Compound	Space group	Case	Method	Remark	Volume change [%]
AgInS2	R-3m	at 8 GPa	HSE06 hybrid DFT	-	-8.531
zinc telluride	P6_422	P = 6 GPa	HSE06 hybrid DFT	-	-8.848
HfZr3Se6Te2	P3m1	at 3 GPa	r2SCAN+D3(BJ)	-	-7.333
Si9C7	R3m	P = 2 GPa	r2SCAN+rVV10	-	-1.698
carbon dioxide	P4_2/mnm	P = 4 GPa	r2SCAN+rVV10	doubtful	-17.45
In3Sc4N7	I4/mmm	P = 6 GPa	r2SCAN meta-GGA	-	-2.780
Cu7S5SeTe	R3m	P = 3 GPa	r2SCAN meta-GGA	-	-3.381
Sc3C2	R-3m	P = 5 GPa	r2SCAN meta-GGA	-	-6.066
C6H8N2O2	P2_1/c	P = 8 GPa	r2SCAN+D3(BJ)	-	-20.86
GaIn3NAs3	R3m	P = 2 GPa	r2SCAN meta-GGA	-	-2.944
CuAg2BaF8	I-4	P = 10 GPa	r2SCAN meta-GGA	-	-10.62
BiTi2	I4/mmm	P = 6 GPa	r2SCAN meta-GGA	-	-6.044
WV4	R-3m	P = 4.5 GPa	r2SCAN meta-GGA	-	-1.982
ordered ZnS0.5Se0.5	R3m	P = 3 GPa	r2SCAN meta-GGA	-	-3.768
CB4Cl6O	R3m	P = 4 GPa	HSE06+D3	-	-22.40
TaMo3Ru10Co2	I4/mmm	at 10 GPa	r2SCAN meta-GGA	-	-2.998